Calculated properties

| formula | case | theory | remark | ΔG° at 25 °C [kJ/mol] |
|---|---|---|---|---|
| aqueous conversion of [In(C2H3N3)(H2O)5]³⁺ (octahedral, singlet, ligand bound by 1 ring N, protonated at ring N) to [In(C2H3N3)(H2O)6]³⁺ (pentagonal bipyramidal, singlet, ligand bound by 1 ring N, protonated at ring N) | balanced by liquid water; ligand, in any protonation state: 1,2,4-triazole | LC-ωPBE-D3(BJ)/SMD//B3LYP-D4 with no outer waters | not checked against measurements | 15.8 |
| aqueous conversion of [Al(HO2)3(H2O)3] (octahedral, singlet, ligand bound by 3 O, protonated at O ×3) to [Al(HO2)2(H2O2)(OH)(H2O)2] (octahedral, singlet, ligand bound by 2 O and 1 OH, protonated at O ×3 and coordinated O) | balanced by liquid water; ligand, in any protonation state: peroxide | ωB97M-V/SMD//B3LYP-D4 with 12 explicit outer waters and a learned potential's vibrations | not checked against measurements; unsure by about 10 kJ/mol | 3.0 |
| aqueous conversion of [TaO(C2H4NO2)(OH)3]⁻ (octahedral, singlet, ligand bound by 1 amine N and 1 carboxyl O) to [Ta(C2H4NO2)(OH)5]⁻ (pentagonal bipyramidal, singlet, ligand bound by 1 amine N and 1 carboxyl O) | balanced by liquid water; ligand, in any protonation state: glycinate | ωB97M-V/SMD//B3LYP-D4 with 12 explicit outer waters and a learned potential's vibrations | not checked against measurements; unsure by about 10 kJ/mol | 16.0 |
| aqueous conversion of [Pb(H2PO4)(H2O)4]⁺ (roughly square pyramidal, singlet, ligand bound by 1 phosphoryl O, protonated at phosphoryl O ×2) to [Pb(H2PO4)(H2O)3]⁺ (seesaw, singlet, ligand bound by 1 phosphoryl O, protonated at phosphoryl O ×2) | balanced by liquid water; ligand, in any protonation state: phosphate | PBE0-D3(BJ)/SMD//B3LYP-D4 with no outer waters | not checked against measurements | -2.7 |